First-principles data

* GaGeOSc4 (space group Cmcm, orthorhombic): r2SCAN volume 18 Å³ per atom
* HfMnP (space group Pnma, orthorhombic): r2SCAN mean spins with what they induce (Mn) 2.06 μB